{"formula": "Co2NiGe6", "sg": "P-3m1", "case": "at 6 GPa", "xc": "LDA", "change in volume [%]": -3.705}